Computed values

Compound & Space group & Theory & Formation energy [eV/atom] \\
\hline
KClF$_{2}$ & R$\bar{3}$m & HSE06 & -1.70 \\